ScSnSe2Br (Pnma) by DFT-PBE -> volumetric mass density 4.48 g cm⁻³, energy relative to competing phases 11 meV atom⁻¹, cohesive energy (E_coh) 3.99 eV atom⁻¹
gold(I) cyanide (P6mm) by r²SCAN+rVV10 -> volumetric mass density 7.62 g cm⁻³, energy relative to competing phases 396 meV atom⁻¹, cohesive energy (E_coh) 5.06 eV atom⁻¹; vs experiment: density = 7.122 g/cm³
KAgIn2Te4 (I-4) by DFT-HSE06 -> computed bandgap 0.75 eV
TlLuMg3S5 (P2/m) by r²SCAN+rVV10 -> atomic volume 20.2 Å3/atom